DFT results

crystal; space group; theory; remark; result
Zr₂MnLi₂Br₁₂; P-31m; r2SCAN+rVV10; the magnetic order is undecided; "largest atomic moment 4.44 μB; magnetisation 0.12 T; lead of parallel spins over the best other order 0.0 meV per magnetic atom"
CsGeBrCl₂; P3₁; DFT (r2SCAN); -; electronic permittivity 4.16
IrRh₆Sc; Fm-3m; DFT (PBEsol); -; "density 12.72 g/cm³; states at Fermi level 0.81 per eV per atom"
RaCsSb; Pnma; r2SCAN+rVV10; -; "shear modulus 7.1 GPa; Young's modulus 18.7 GPa"
tetragonal yttrium disilicide; -; r2SCAN, for the best-conducting or the mean polarisation; -; energy of the lowest plasmon for the best-conducting or the mean polarisation 15.90 eV
InRbBr₂; P4/mmm; r2SCAN+rVV10; -; volume 37.4 Å³ per atom
PbPd₄Li₃; P4/mmm; DFT (r2SCAN); -; "density 9.22 g/cm³; energy above competing phases -7 meV/atom; cohesive energy 3.43 eV/atom; states at Fermi level 0.28 per eV per atom"
SnLa₃C; Pm-3m; phonons alone in r2SCAN, at 300 K; -; mean free path of electrons at 300 K 2.8 nm
TaTlB₂O₆; Pmn2₁; DFT (r2SCAN); -; formation energy -2.55 eV per atom
Rb₃C₆H₂; R-3m; r2SCAN+rVV10; -; volume 17.8 Å³ per atom
BeMgSi; P4/nmm; DFT (r2SCAN); -; resistivity at 300 K of a square wire 8 nm wide in r2SCAN 52.9 μΩ cm
Sc₂LiO₃; C2/m; DFT (r2SCAN); -; "ratio of the second-greatest to the greatest of the three principal plasma energies 0.99; mean ε2 of the transitions between bands from 800 to 2500 nm 1.2; mean absorption of a small sphere in water from 700 to 1350 nm 31.2 μm² per μm³; mean absorption of a small sphere in water from 400 to 700 nm 27.1 μm² per μm³"
PtRbCsC₂; P-3m1; r2SCAN+rVV10; -; formation energy -0.14 eV per atom
CaIO₄H; P1; hybrid DFT (HSE06); -; calculated band gap 4.77 eV
Sb₂TeSe₂; P-3m1; DFT (r2SCAN); -; electronic permittivity 22.49
ZrAg₂Br₆; R-3; hybrid DFT (HSE06); -; calculated least direct gap 3.03 eV